First-principles data

Nb on Zr's site next to Sc on Zr's site in monoclinic ZrO2 [P21/c] (charge -1, spin 1/2, about C1 symmetry, nucleus: Zr with 7 O at 2.06 to 2.27 Å, 3.32 Å from the atom with the most spin) was studied in hybrid DFT (HSE06) (remark: hardly checked against measurements for such a metal; the isotropic part is numerically unsure by about 3 MHz; the isotropic part lacks core polarization), where its principal ⁹¹Zr hyperfine value (smallest in size) equals -3.76 MHz, its principal ⁹¹Zr hyperfine value (middle in size) equals -4.13 MHz and its principal ⁹¹Zr hyperfine value (largest in size) equals -5.10 MHz.